Computed values

At the DD-RSH-CAM level, interstitial B in AlGa3P4 [No. 215] (atomically ordered alloy) (remark: a lower state may be missing; this method missed its lab check) shows a highest stable charge of 3 e and a lowest stable charge of -1 e.